Task: estimate the r2SCAN result for the (100) surface plane of AlGaSe$_{4}$Sr in #125 (3.8 Å thin film).
Answer: IP 6.00 eV

Q: What does PBEsol give for the (110) surface plane of MgSe$_{2}$Zn in #122 (6.2 Å thin film)?
A: The IP is 5.87 eV.

Task: estimate the HISS result for the (010) surface of SrZn2F6 in C2/m (8.0 Å film).
Answer: IP 9.76 eV

Q: What does HSE03+SOC give for the (11-20) surface of Y2CF2 in P-3m1 (5.4 Å film)?
A: The IP is 3.05 eV.

Q: What does BEEF-vdW give for the (110) surface plane of CrCs$_{4}$Te$_{4}$ in #121 (10.6 Å thin film)?
A: The IP is 3.73 eV.

Q: What does HSE03+SOC give for the (10$\bar{1}$0) surface plane of KRhTe$_{2}$ in #164 (17.7 Å thin film)?
A: The IP is 3.91 eV.

Q: What does r2SCAN give for the (010) surface plane of AgCd$_{2}$GaSe$_{4}$ in #8 (4.2 Å thin film)?
A: The IP is 5.86 eV.

Q: What does TASK give for the (11$\bar{2}$0) surface plane of CdMgSe$_{3}$Zn in #156 (6.2 Å thin film)?
A: The IP is 6.01 eV.